Formula, Space group, System, Theory, Remark, Formation energy [eV]
Al2B4N5As, Cm, "neutral Al monovacancy (VAl) (site 2 of 2), 24-atom supercell, elemental reference states", LAK, doubtful: it includes the strain energy of another functional's geometry, 4.79
YInSe3, R-3, "neutral Se monovacancy (VSe), 30-atom supercell, elemental reference states", r²SCAN, -, 2.47
ScNi3B2, Imma, "neutral Ni monovacancy (VNi) (4-fold site), 36-atom supercell, elemental reference states", GGA-PBEsol, -, 2.58
ordered Cd0.875Zn0.125S, Imm2, "neutral Cd monovacancy (VCd) (site 2 of 4), 32-atom supercell, elemental reference states", r²SCAN, -, 2.98